First-principles data

| crystal | system | method | remark | result |
|---|---|---|---|---|
| clean Mo(110) | Mo(CO)6 adsorbed on a full inhibitor layer of trimethylamine (bound by NMe3 → C3H8N* + ½ H2; 3.3 per nm²), less one molecule per cell,, 1.54 nm² cell | transition-state theory on rev-vdW-DF2//r²SCAN+rVV10 | not checked against measurements; with estimated vibrations | lg(k_des/s⁻¹), molecular desorption, T = 150 °C 12.8 |
| silicon (100) surface, 2×1 dimer reconstruction, with one hydrogen atom on each dimer atom | bis(ethylcyclopentadienyl)ruthenium adsorbed on a full inhibitor layer of butylphosphonic acid (bound by BuPO3H2 + H* → PC4H10O3* + H2; 5.1 per nm²), 1.18 nm² cell | transition-state theory on optB88-vdW//r²SCAN+rVV10 | not checked against measurements; with estimated vibrations | lg(k_des/s⁻¹), molecular desorption, T = 150 °C 9.6; lg(k_des/s⁻¹), molecular desorption, T = 250 °C 11.2; lg(k_des/s⁻¹), molecular desorption, T = 350 °C 12.3 |
| a-SiO₂ (4.1 OH/nm²) | tricarbonyl(2,3-dimethylbutadiene)ruthenium adsorbed on a full inhibitor layer of (dimethylamino)trimethylsilane (bound by SiMe3(NMe2) + H* → SiC3H9* + C2H7N; 2.8 per nm²), less one molecule per cell,, 1.45 nm² cell | transition-state theory on ωB97M-V//r²SCAN+rVV10 | not checked against measurements; one patch of a glass that a learned potential made; the slab has a lower form; with estimated vibrations | lg(k_des/s⁻¹), molecular desorption, T = 150 °C 11.2; lg(k_des/s⁻¹), molecular desorption, T = 250 °C 12.6 |
| a-HfO₂ (6.7 OH/nm²) | tetrakis(ethylmethylamido)hafnium adsorbed on a full inhibitor layer of butylphosphonic acid (bound by BuPO3H2 + OH* → PC4H10O3* + H2O; 3.3 per nm²), 1.19 nm² cell | transition-state theory on r²SCAN+rVV10 | not checked against measurements; one patch of a glass that a learned potential made; with estimated vibrations | lg(k_des/s⁻¹), molecular desorption, T = 150 °C 12.3 |